Simulation summary

Calculations on GaAlTe5 in I-4 with r2SCAN+rVV10 yield a density ρ of 5.50 g/cm³, a formation energy ΔE_cp relative to the most competing phases of 1 meV/atom and an atomization energy per atom of 3.09 eV atom⁻¹.